Calculated properties

formula	space group	system	functional	⟨dNN⟩ [Å]	shortest bond length from Co to its first coordination sphere [Å]	largest Co–ligand distance in the first coordination shell [Å]
C15 TiCo2	Fd-3m	+3.6% shear strain between [001] and [110]	r2SCAN	2.431	2.296	2.355